La5Al2 (Ibam) by DFT (r2SCAN) => elastic tensor component C$_{44}$ 14.4 GPa, elastic tensor component C$_{55}$ 14.8 GPa, elastic tensor component C$_{66}$ 14.7 GPa
Y$_3$Zn$_8$ (Immm, no. 71) by DFT (r2SCAN) => elastic tensor component C$_{44}$ 40.9 GPa, elastic tensor component C$_{55}$ 55.8 GPa, elastic tensor component C$_{66}$ 48.9 GPa
BaEr2Si3O10 (P21/m) by DFT (r2SCAN) => elastic tensor component C$_{11}$ 169 GPa, elastic tensor component C$_{12}$ 74.7 GPa, elastic tensor component C$_{13}$ 76.8 GPa, elastic tensor component C$_{22}$ 144 GPa, elastic tensor component C$_{23}$ 61.9 GPa, elastic tensor component C$_{33}$ 236 GPa
CoO$_8$P$_2$Sr (P-1, no. 2) by r²SCAN+U => elastic tensor component C$_{24}$ -22.4 GPa, elastic tensor component C$_{25}$ 1.3 GPa, elastic tensor component C$_{26}$ 7.3 GPa, elastic tensor component C$_{34}$ -10.1 GPa, elastic tensor component C$_{35}$ 6.4 GPa, elastic tensor component C$_{36}$ -6.0 GPa
C30H34 (P-1) by r²SCAN+rVV10 => elastic tensor component C$_{44}$ 7.2 GPa, elastic tensor component C$_{55}$ 7.7 GPa, elastic tensor component C$_{66}$ 3.6 GPa, elastic tensor component C$_{14}$ 0.6 GPa, elastic tensor component C$_{15}$ -0.8 GPa, elastic tensor component C$_{16}$ -0.6 GPa
MgNb2B6 (P6/mmm) by DFT (r2SCAN) => elastic tensor component C$_{11}$ 609 GPa, elastic tensor component C$_{12}$ 76.3 GPa, elastic tensor component C$_{13}$ 112 GPa, elastic tensor component C$_{33}$ 448 GPa, elastic tensor component C$_{44}$ 227 GPa
Ge$_2$O$_6$Zr (C2/c, no. 15) by DFT (r2SCAN) => elastic tensor component C$_{44}$ 36.0 GPa, elastic tensor component C$_{55}$ 40.7 GPa, elastic tensor component C$_{66}$ 69.0 GPa, elastic tensor component C$_{15}$ 0.8 GPa, elastic tensor component C$_{25}$ -2.4 GPa, elastic tensor component C$_{35}$ -4.1 GPa
GaLaO$_5$Sr$_2$ (Fmmm, no. 69) by DFT (r2SCAN) => elastic tensor component C$_{44}$ 65.8 GPa, elastic tensor component C$_{55}$ 70.2 GPa, elastic tensor component C$_{66}$ 57.3 GPa
Bi2RuO5 (P21/c) by DFT (r2SCAN) => elastic tensor component C$_{46}$ 0.1 GPa
Al$_5$CaY$_4$ (P4/mmm, no. 123) by DFT (r2SCAN) => elastic tensor component C$_{11}$ 77.6 GPa, elastic tensor component C$_{12}$ 48.2 GPa, elastic tensor component C$_{13}$ 50.2 GPa, elastic tensor component C$_{33}$ 76.3 GPa, elastic tensor component C$_{44}$ 67.5 GPa, elastic tensor component C$_{66}$ 68.9 GPa
IrPtTaTi (I-4m2, no. 119) by DFT (r2SCAN) => elastic tensor component C$_{11}$ 325 GPa, elastic tensor component C$_{12}$ 225 GPa, elastic tensor component C$_{13}$ 182 GPa, elastic tensor component C$_{33}$ 436 GPa, elastic tensor component C$_{44}$ 130 GPa, elastic tensor component C$_{66}$ 121 GPa
CaY3Pt4 (Pm) by DFT (r2SCAN) => elastic tensor component C$_{11}$ 150 GPa, elastic tensor component C$_{12}$ 92.1 GPa, elastic tensor component C$_{13}$ 67.3 GPa, elastic tensor component C$_{22}$ 145 GPa, elastic tensor component C$_{23}$ 87.1 GPa, elastic tensor component C$_{33}$ 119 GPa
Ca$_2$S$_4$SnSr (P2/m, no. 10) by r²SCAN+rVV10 => elastic tensor component C$_{46}$ 15.4 GPa
FeNi$_3$Rh$_2$ (C2/m, no. 12) by DFT (r2SCAN) => elastic tensor component C$_{46}$ -13.6 GPa
AuS$_2$SeSn$_4$ (P2/m, no. 10) by DFT (r2SCAN) => elastic tensor component C$_{46}$ 15.3 GPa
AgAu$_4$Pd (C2/m, no. 12) by DFT (r2SCAN) (remark: elastically unstable) => elastic tensor component C$_{11}$ 222 GPa, elastic tensor component C$_{12}$ 107 GPa, elastic tensor component C$_{13}$ 119 GPa, elastic tensor component C$_{22}$ 224 GPa, elastic tensor component C$_{23}$ 96.6 GPa, elastic tensor component C$_{33}$ 227 GPa